Computed values

Formula	Space group	Functional	Density of states within about 0.4 eV of the Fermi level [states/eV per atom]
Nb4Ir3Rh	Pmmm, orthorhombic	SOGGA	0.825